Na4BaSb2 (R-3m) / DFT-HSE06 / calculated minimum direct band gap 1.44 eV
B2 HfCo (Pm-3m), (211) surface / DFT-r2SCAN / E_vac − EF 3.79 eV